diamond (carbon), pair made of As at a substitutional site and Ge at a substitutional site by HSE06 hybrid DFT (remark: As_C–Ge_C(-1) is lower with its parts further apart) -> binding energy (positive if they attract) (Fermi level at the conduction band's bottom) -1.65 eV